DFT results

| formula | space group | theory | result |
|---|---|---|---|
| LiIn2CrCl6 | No. 225 | r2SCAN+U shifted to the HSE06 gap | refractive index in the long-wavelength limit 2.07; ε∞ 4.27; RI at 589 nm 2.15; E_onset (direct absorption, α = 1/μm) 3.87 eV; theoretical onset energy in excess of the band gap Eg 1.29 eV; E_onset (direct absorption, α = 10/μm) 4.17 eV |
| Li3Hg2Tl | P4/mmm | r2SCAN | ρ × λ (worst axis) 12.5 ×10⁻¹⁶ Ω m² |
| V2PdGa | P4/mmm | r2SCAN | heat of formation -0.4 eV atom⁻¹ |
| Ti8C3P2N3 | No. 164 | r2SCAN | average volume per atom 11 Å3/atom |